Computed values

* Ba2Cu7Sb in P312: DFT-r2SCAN formation enthalpy -0.19 eV/atom
* SmLu2Pd2 in R-3, compare: mixture: PBEsol against the same mixture energy above the competing phase assemblage at the GGA-PBEsol level 53 meV per atom